DFT results

| Formula | System | Functional | Remark | Segregation energy from a substitutional site in bulk Ir (negative if bound) [eV] |
|---|---|---|---|---|
| Cu at the Σ5 (001) twist grain boundary in fcc Ir | substituting on the most compressed Ir site, one solute atom per 0.74 nm² | r2SCAN meta-GGA | this method missed its lab check | -0.26 |